Calculated properties

A 2D sheet of NbS2Br2 was studied in r2SCAN meta-GGA, where its mean in-plane Young's modulus of the sheet equals 49.50 N/m.
spinel cadmium chromite [Fd-3m] was studied in DFT (PBEsol) (remark: doubtful), where its largest spin moment on one atom equals 2.429 μB.
SnSi2Ge3 [P3m1] (+1% uniaxial deformation along [0001]) was studied in SevenNet-l3i5 (machine-learned potential), where its lowest optical phonon at the zone centre (negative if imaginary) equals 52.76 cm⁻¹.
Within DFT (PBEsol), RuWO5 [Amm2] (+1.5% biaxial strain parallel to (100), zero out-of-plane strain) is found to have a calculated band gap of 0.00 eV.